Calculated properties

At the r²SCAN with spin–orbit coupling + Boltzmann transport level, cubic LiRhAl2 (space group Fm-3m) (remark: the same calculation in r2SCAN missed its lab check) shows a phonon contribution to the electrical resistivity at 295 K of 8.70 micro-ohm cm, a phonon contribution to the electrical resistivity at 373 K of 11.4 micro-ohm cm and a phonon contribution to the electrical resistivity at 673 K of 21.2 micro-ohm cm. According to RPBE + Boltzmann transport with electron-phonon scattering, tetragonal Hf2Au (space group I4/mmm) (remark: the same calculation in r2SCAN missed its lab check) has an electron-phonon resistivity at 295 K along [100] of 21.9 micro-ohm cm, a phonon-limited electrical resistivity along c at 295 K of 25.6 micro-ohm cm, an electron-phonon resistivity ρe-ph at 295 K (inverse of the orientationally averaged conductivity) of 23.0 micro-ohm cm and a carrier mean free path of the electrons at 295 K, as the ρλ product over the electron-phonon resistivity of 9.93 nm. At the RPBE + Boltzmann transport with electron-phonon scattering level, theta-tantalum nitride (space group P-6m2) (remark: the same calculation in r2SCAN missed its lab check) shows an electron-phonon resistivity at 295 K along [100] of 28.6 micro-ohm cm, a phonon-limited electrical resistivity along c at 295 K of 43.3 micro-ohm cm, an electron-phonon resistivity ρe-ph at 295 K (inverse of the orientationally averaged conductivity) of 32.2 micro-ohm cm and a carrier mean free path of the electrons at 295 K, as the ρλ product over the electron-phonon resistivity of 64.5 nm. At the r²SCAN + Boltzmann transport level, C54 titanium disilicide (a < b < c) (remark: this method missed its lab check) shows an electron-phonon resistivity at 295 K along [100] of 10.2 micro-ohm cm, a phonon-limited electrical resistivity along b at 295 K of 11.3 micro-ohm cm, a phonon-limited electrical resistivity along c at 295 K of 11.6 micro-ohm cm and a phonon-limited electrical resistivity at 295 K, averaged over directions of 11.0 micro-ohm cm. According to r²SCAN + Boltzmann transport with electron-phonon scattering, D022 TaPd3 (remark: this method missed its lab check) has an electron-phonon resistivity at 295 K along [100] of 8.87 micro-ohm cm, a phonon-limited electrical resistivity along c at 295 K of 12.3 micro-ohm cm, an electron-phonon resistivity ρe-ph at 295 K (inverse of the orientationally averaged conductivity) of 9.78 micro-ohm cm and a carrier mean free path of the electrons at 295 K, as the ρλ product over the electron-phonon resistivity of 15.2 nm. At the PBEsol + Boltzmann transport with electron-phonon scattering level, tetragonal Zr2Ag (space group I4/mmm) (remark: the same calculation in r2SCAN missed its lab check) shows an electron-phonon resistivity at 295 K along [100] of 29.9 micro-ohm cm, a phonon-limited electrical resistivity along c at 295 K of 22.0 micro-ohm cm, an electron-phonon resistivity ρe-ph at 295 K (inverse of the orientationally averaged conductivity) of 26.7 micro-ohm cm and a carrier mean free path of the electrons at 295 K, as the ρλ product over the electron-phonon resistivity of 5.17 nm. At the r²SCAN + Boltzmann transport with electron-phonon scattering level, LaPt (space group Cmcm) (axes a < c < b) (remark: this method missed its lab check) shows an electron-phonon resistivity at 295 K along [100] of 19.5 micro-ohm cm, a phonon-limited electrical resistivity along b at 295 K of 25.4 micro-ohm cm, a phonon-limited electrical resistivity along c at 295 K of 14.0 micro-ohm cm, an electron-phonon resistivity ρe-ph at 295 K (inverse of the orientationally averaged conductivity) of 18.5 micro-ohm cm and a carrier mean free path of the electrons at 295 K, as the ρλ product over the electron-phonon resistivity of 5.97 nm. According to RPBE + Boltzmann transport, MgZn2-type ScOs2 (remark: the same calculation in r2SCAN missed its lab check; the mean free path is too short for Boltzmann transport to be reliable) has an electron-phonon resistivity at 295 K along [100] of 105 micro-ohm cm, a phonon-limited electrical resistivity along c at 295 K of 35.9 micro-ohm cm and a phonon-limited electrical resistivity at 295 K, averaged over directions of 63.9 micro-ohm cm. According to r²SCAN + Boltzmann transport with electron-phonon scattering, Cu2HfIn (space group Fm-3m) (remark: this method missed its lab check) has a phonon contribution to the electrical resistivity at 295 K of 12.8 micro-ohm cm and a carrier mean free path of the electrons at 295 K, as the ρλ product over the electron-phonon resistivity of 9.82 nm. At the r²SCAN + Boltzmann transport with electron-phonon scattering level, tungsten aluminum boride MAB phase (lattice parameters ordered b > a > c) (remark: this method missed its lab check) shows an electron-phonon resistivity at 295 K along [100] of 11.8 micro-ohm cm, a phonon-limited electrical resistivity along b at 295 K of 56.0 micro-ohm cm, a phonon-limited electrical resistivity along c at 295 K of 20.3 micro-ohm cm, an electron-phonon resistivity ρe-ph at 295 K (inverse of the orientationally averaged conductivity) of 19.7 micro-ohm cm and a carrier mean free path of the electrons at 295 K, as the ρλ product over the electron-phonon resistivity of 11.1 nm. At the RPBE + Boltzmann transport level, Mg2Ni3Si (space group R-3m) (remark: the same calculation in r2SCAN missed its lab check) shows an electron-phonon resistivity at 295 K along [100] of 26.9 micro-ohm cm, a phonon-limited electrical resistivity along c at 295 K of 7.45 micro-ohm cm and a phonon-limited electrical resistivity at 295 K, averaged over directions of 14.4 micro-ohm cm. At the r²SCAN + Boltzmann transport level, Heusler Cu2ScAl (remark: this method missed its lab check) shows a phonon contribution to the electrical resistivity at 295 K of 13.3 micro-ohm cm, a phonon contribution to the electrical resistivity at 373 K of 17.1 micro-ohm cm and a phonon contribution to the electrical resistivity at 673 K of 31.6 micro-ohm cm. At the r²SCAN with spin–orbit coupling + Boltzmann transport level, L21 ScCu2In (remark: the same calculation in r2SCAN missed its lab check) shows a phonon contribution to the electrical resistivity at 295 K of 14.2 micro-ohm cm, a phonon contribution to the electrical resistivity at 373 K of 18.0 micro-ohm cm and a phonon contribution to the electrical resistivity at 673 K of 32.2 micro-ohm cm. At the r²SCAN + Boltzmann transport level, Au3In (space group Pmmn) (with the a axis shorter than b) (remark: this method missed its lab check) shows an electron-phonon resistivity at 295 K along [100] of 9.26 micro-ohm cm, a phonon-limited electrical resistivity along b at 295 K of 12.0 micro-ohm cm, a phonon-limited electrical resistivity along c at 295 K of 12.6 micro-ohm cm and a phonon-limited electrical resistivity at 295 K, averaged over directions of 11.1 micro-ohm cm. At the r²SCAN + Boltzmann transport level, Ti2AlC MAX phase (space group P63/mmc) (remark: this method missed its lab check) shows an electron-phonon resistivity at 295 K along [100] of 8.23 micro-ohm cm, a phonon-limited electrical resistivity along c at 295 K of 32.1 micro-ohm cm and a phonon-limited electrical resistivity at 295 K, averaged over directions of 10.9 micro-ohm cm. At the RPBE + Boltzmann transport with electron-phonon scattering level, B2 rhodium aluminide (space group Pm-3m) (remark: the same calculation in r2SCAN missed its lab check) shows a phonon contribution to the electrical resistivity at 295 K of 4.89 micro-ohm cm and a carrier mean free path of the electrons at 295 K, as the ρλ product over the electron-phonon resistivity of 34.9 nm.